Computed values

r2SCAN run on Ca4CdAs in #123 finished: density ρ = 2.969 g/cm³, mean NN distance = 3.137 Å, lattice constant a = 5.121 Å, lattice parameter c = 7.414 Å, average distance from the Cd site to its 8 nearest neighbors = 3.197 Å
r2SCAN run on CaAuNiGe2 in #119 finished: density ρ = 7.964 g/cm³, mean NN distance = 2.643 Å, lattice constant a = 4.242 Å, lattice parameter c = 10.22 Å, average distance from the Ni site to its 4 nearest neighbors = 2.492 Å
r2SCAN run on HgIn4As4Te in R3m finished: density ρ = 6.063 g/cm³, mean NN distance = 2.655 Å, lattice constant a = 4.365 Å, lattice parameter c = 54.14 Å, average distance from the Te site to its 4 nearest neighbors = 2.834 Å
PBEsol run on Hf3NbN4 in #25 finished: density ρ = 12.43 g/cm³, mean NN distance = 2.249 Å, lattice constant a = 3.028 Å, b lattice parameter = 5.748 Å, lattice parameter c = 5.254 Å, average distance from the Hf site to its 6 nearest neighbors = 2.271 Å
PBEsol run on SeO2 in #19 finished: density ρ = 4.140 g/cm³, mean NN distance = 1.691 Å, lattice constant a = 4.293 Å, lattice parameter c = 7.926 Å, average distance from the Se site to its 4 nearest neighbors = 1.958 Å; vs experiment: SeO2 (selenolite, tetragonal, P42/mbc): density = 4.161 g/cm³ (299 K, X-ray diffraction)
r²SCAN+D3(BJ) run on CuO in #62 finished: density ρ = 6.717 g/cm³, mean NN distance = 1.935 Å, lattice constant a = 6.087 Å, b lattice parameter = 3.883 Å, lattice parameter c = 3.328 Å, average distance from the Cu site to its 2 nearest neighbors = 1.940 Å; vs experiment: CuO (C2/c): density = 6.43 g/cm³ (specific gravity)
HSE06 run on BaAgO4 in #2 finished: density ρ = 5.349 g/cm³, mean NN distance = 1.839 Å, lattice constant a = 4.792 Å, b lattice parameter = 6.178 Å, lattice parameter c = 6.642 Å, avg. distance from Ag to its 4 NNs = 2.007 Å
r²SCAN+D3(BJ) run on GeSn2Se6 in C2/m finished: density ρ = 5.720 g/cm³, mean NN distance = 2.631 Å, lattice constant a = 14.03 Å, b lattice parameter = 3.750 Å, lattice parameter c = 9.007 Å, β angle of the conventional unit cell = 106.2 °